Computed values

PET-OMAD-S+D3(BJ) (machine-learned potential) gives substitutional B on the C site (site 4 of 4) in SnSi5C6 (R3) (sublattice concentration 1/12) an energy of substitution of 1.31 eV.